[HSE06] Au4ZnGe (space group Fddd): density of states N(E) averaged over approximately E_F ± 0.4 eV = 0.309 states/eV per atom
[PBEsol] rubidium indium molybdate (RbInMo2O8) (space group P-3m1), substitutional N impurity at the O site (1-fold site), site fraction 1/24: ΔE_sub = 5.3 eV
[LDA] TiPd3 (space group I4/mmm), (100) surface, 5.8 Å film: electron work function = 4.6 eV
[HSE06] Mg2TaPt3 (space group P4/mmm): density of states N(E) averaged over approximately E_F ± 0.4 eV = 0.341 states/eV per atom